First-principles data

Bi₃S₃Sb (space group P2₁/m, #11), -2% (100) biaxial strain by revM06 -> calculated smallest direct gap 2.549 eV
CO2-III (space group Cmce), +2.25% biaxial strain in the (010) plane by r²SCAN+D4 -> calculated smallest direct gap 7.798 eV
Li₃SSbSe₃ (space group R3m, #160) by HSE06 -> calculated smallest direct gap 3.073 eV
BaO₁₁Sb₂Ta₂ (space group Cm, #8), constrained to the SrTa₂Sb₂O₁₁ lattice by r2SCAN -> calculated smallest direct gap 2.711 eV
Ag₂AsO₆P (space group C2/m, #12) by HSE06 -> calculated smallest direct gap 3.039 eV
CaHfO₆Pb₂ (space group F4̄3m, #216) by PBEsol -> calculated smallest direct gap 2.679 eV
AlGaHgSe₂Te₂ (space group C2, #5) by HSE06 -> calculated smallest direct gap 1.817 eV, hole mass (harmonic mean over directions) 0.314 m_e
24R-CSi by r2SCAN -> calculated smallest direct gap 3.247 eV; vs observed: CSi (cubic, F-43m): smallest direct gap = 6.0 eV (300 K)
C₄HAs₅ (space group P2₁/c, #14) by HSE06+D3(BJ) -> calculated smallest direct gap 1.332 eV, hole mass (harmonic mean over directions) 1.069 m_e
InO₄V-V, +2% (100) biaxial strain by r2SCAN -> calculated smallest direct gap 1.865 eV
K5CuAs2 (space group R-3m) by HSE06 -> calculated smallest direct gap 1.445 eV
Ag₄AlGa₃Se₈ (space group C2, #5) by HSE06 -> calculated smallest direct gap 1.616 eV, hole mass (harmonic mean over directions) 0.353 m_e
BaGeS₄Sr (space group P2₁/m, #11), -2.4% strain along [100], no Poisson relaxation by PBEsol -> calculated smallest direct gap 2.386 eV
CaGeLi₂ (space group Fm3̄m, #225) by HSE06 -> calculated smallest direct gap 0.415 eV, shear modulus (Hill average) 29.33 GPa, Young's modulus (Hill average) 70.82 GPa, elastic constant C11 71.86 GPa, elastic constant C12 24.59 GPa, elastic constant C44 33.88 GPa
Pb3Cd2S5 (space group I4/mmm), +0.75% biaxial strain in the (100) plane by HSE06 -> calculated smallest direct gap 1.215 eV, hole mass (harmonic mean over directions) 0.253 m_e, energy relative to the unstrained cell 0.932 meV/atom, mean in-plane stress, positive in tension 0.813 GPa
orthorhombic CaO₃Zr (space group Pnma, #62), uniaxial strain ε = -0.8% along [010] by HSE06 -> calculated smallest direct gap 5.572 eV, median energy of the optical transitions 9.999 eV
AlInPSb (space group P4̄m2, #115) by B3LYP -> calculated smallest direct gap 1.204 eV
C₂₂H₁₈O₂ (space group P1̄, #2), at a pressure of 1 GPa by r²SCAN+D3(BJ) -> calculated smallest direct gap 2.250 eV
Pb₂S₃ (space group P2₁/c, #14), at a pressure of 1 GPa by HSE06 -> calculated smallest direct gap 0.654 eV
GeO₁₂Si₃Zn₄ (space group P1̄, #2), at a pressure of 7.5 GPa by DSH -> calculated smallest direct gap 6.885 eV
Ge₄SeTe₃ (space group Cm, #8), strained +3.6% in shear between [010] and [001] by HSE06 -> calculated smallest direct gap 0.657 eV, energy relative to the unstrained cell 5.556 meV/atom, shear stress 1.812 GPa
Cd₂InO₆Sb (space group R3, #146), uniaxial strain ε = +2.25% along [0001] by HSE06 -> calculated smallest direct gap 2.305 eV, energy relative to the unstrained cell 2.805 meV/atom, uniaxial stress, positive in tension 3.370 GPa
WO3 (space group Pm-3m), +1.5% shear strain between [110] and [001] by HSE06 -> calculated smallest direct gap 2.777 eV, energy relative to the unstrained cell 0.748 meV/atom, shear stress 1.163 GPa; vs observed: unstrained WO3 (P21/c): smallest direct gap = 3.5 eV (direct optical gap, photoelectrochemical)
AsLi₃O₄ (space group P4̄3n, #218), +1.5% (001) biaxial strain by HSE06 -> calculated smallest direct gap 5.945 eV, median energy of the optical transitions 12.47 eV, energy relative to the unstrained cell 1.663 meV/atom, mean in-plane stress, positive in tension 2.045 GPa